DFT results

Ni3Sn-type InSc3; DFT-r2SCAN (remark: doubtful); phonon-limited basal-plane resistivity at room temperature: 103.5 μΩ·cm; phonon contribution to the c-axis resistivity at room temperature: 121.3 μΩ·cm; e-ph coupling constant: 0.680; 300 K electron mean free path: 1.414 nm
Au5Ta (P-62m, no. 189); DFT-r2SCAN; phonon-limited basal-plane resistivity at room temperature: 14.50 μΩ·cm; phonon contribution to the c-axis resistivity at room temperature: 19.15 μΩ·cm; e-ph coupling constant: 0.254; 300 K electron mean free path: 11.86 nm
MoAs (P-6m2); DFT-PBEsol; phonon-limited basal-plane resistivity at room temperature: 15.00 μΩ·cm; phonon contribution to the c-axis resistivity at room temperature: 11.15 μΩ·cm; e-ph coupling constant: 0.263; 300 K electron mean free path: 9.433 nm
ZrAu (P4/mmm), on the lattice of TiAu; DFT-r2SCAN; phonon-limited basal-plane resistivity at room temperature: 9.343 μΩ·cm; phonon contribution to the c-axis resistivity at room temperature: 10.04 μΩ·cm; e-ph coupling constant: 0.537; 300 K electron mean free path: 7.217 nm
CuCa2SrBa (P4/mmm, no. 123); DFT-r2SCAN; phonon-limited basal-plane resistivity at room temperature: 42.68 μΩ·cm; phonon contribution to the c-axis resistivity at room temperature: 48.36 μΩ·cm; e-ph coupling constant: 0.236; 300 K electron mean free path: 6.951 nm
NiZrSi2 (P4mm, no. 99); DFT-PBEsol; phonon-limited basal-plane resistivity at room temperature: 20.04 μΩ·cm; phonon contribution to the c-axis resistivity at room temperature: 28.32 μΩ·cm; e-ph coupling constant: 0.470; 300 K electron mean free path: 6.880 nm
AgAuPd (I4mm, no. 107); DFT-r2SCAN; phonon-limited basal-plane resistivity at room temperature: 2.356 μΩ·cm; phonon contribution to the c-axis resistivity at room temperature: 2.751 μΩ·cm; e-ph coupling constant: 0.124; 300 K electron mean free path: 43.17 nm
PdRu2W (P4/mmm, no. 123); DFT-r2SCAN; phonon-limited basal-plane resistivity at room temperature: 10.98 μΩ·cm; phonon contribution to the c-axis resistivity at room temperature: 12.94 μΩ·cm; e-ph coupling constant: 0.358; 300 K electron mean free path: 10.04 nm
Al4CuMo (I4/mmm, no. 139), same cell size and shape as TiCuAl4; DFT-r2SCAN; phonon-limited basal-plane resistivity at room temperature: 12.72 μΩ·cm; phonon contribution to the c-axis resistivity at room temperature: 10.71 μΩ·cm; e-ph coupling constant: 0.175; 300 K electron mean free path: 22.70 nm
AuAg3 (P63/mmc); DFT-PBEsol; phonon-limited basal-plane resistivity at room temperature: 3.018 μΩ·cm; phonon contribution to the c-axis resistivity at room temperature: 2.547 μΩ·cm; e-ph coupling constant: 0.167; 300 K electron mean free path: 35.44 nm
LaY4Cu (P4/mmm), on the lattice of LaY4Ag; DFT-PBEsol; phonon-limited basal-plane resistivity at room temperature: 72.09 μΩ·cm; phonon contribution to the c-axis resistivity at room temperature: 205.5 μΩ·cm; e-ph coupling constant: 0.801; 300 K electron mean free path: 1.593 nm
AlZr6N (R-3, no. 148); DFT-r2SCAN; phonon-limited basal-plane resistivity at room temperature: 99.46 μΩ·cm; phonon contribution to the c-axis resistivity at room temperature: 63.96 μΩ·cm; e-ph coupling constant: 0.534; 300 K electron mean free path: 2.196 nm